First-principles data

cubic scandium fluoride was studied in optB86b-vdW, where its computed band gap equals 6.2 eV.